When the (Si_{B} + V_{N}) complex in boron nitride (BN) (#216) (charge +1, spin 1/2, about Cs symmetry, nucleus: B with 3 N at 1.52 to 1.55 Å, with the most spin, mean of 2 alike) is calculated with r²SCAN on HSE06 geometries, the ¹¹B quadrupolar coupling constant C_Q is 0.77 MHz and the Voronoi atomic spin population ρ is 0.293 electrons.